Computed values

## lithium strontium germanide (LiSr2Ge3) in No. 69, start: PBEsol
G0W0 from PBEsol results
Fermi-level renormalisation factor Z from one-shot GW on PBEsol: 0.682
band narrowing at EF from PBEsol to G0W0: -13 %
occupied quasiparticle bandwidth from one-shot GW on PBEsol: 4.21 eV

## potassium hafnium selenide (KHf4Se8) in No. 166, start: PBEsol
G0W0 from PBEsol results
Fermi-level renormalisation factor Z from one-shot GW on PBEsol: 0.623
band narrowing at EF from PBEsol to G0W0: -18 %
occupied quasiparticle bandwidth from one-shot GW on PBEsol: 0.32 eV

## Na2Ca2Ta3O10 in I4/mmm, start: PBEsol
G0W0 from PBEsol results
Fermi-level renormalisation factor Z from one-shot GW on PBEsol: 0.61
band narrowing at EF from PBEsol to G0W0: -6 %
occupied quasiparticle bandwidth from one-shot GW on PBEsol: 1.24 eV

## In4SbS8 in No. 8, start: PBEsol
G0W0 from PBEsol results
Fermi-level renormalisation factor Z from one-shot GW on PBEsol: 0.65
band narrowing at EF from PBEsol to G0W0: -38 %
occupied quasiparticle bandwidth from one-shot GW on PBEsol: 6.94 eV